First-principles data

With r²SCAN+D3(BJ), we obtain for Hf$_{4}$ZrSe$_{10}$ [No. 12] a length of lattice vector a of 6.498 Å, a unit-cell parameter b of 18.76 Å, a cell parameter along the c axis of 6.194 Å, a mass per unit volume of 7.015 g/cc, an average distance from each atom to its closest neighbor of 2.663 Å and a β angle of the conventional unit cell of 90.01 °.
Calculations on a MgGa(11$\bar{2}$0) slab [No. 187] (9.5 Å film) with vdW-DF2 yield a calculated band gap E$_{g}$ of 0.00 eV.
Calculations on Zr$_{4}$ZnIn [No. 12] with DFT-PBEsol yield an E$_{form}$ of -0.21 eV atom⁻¹.
Calculations on WCo$_{7}$Rh [No. 44] with DFT-r2SCAN yield an average volume per atom of 11.7 A^3/atom.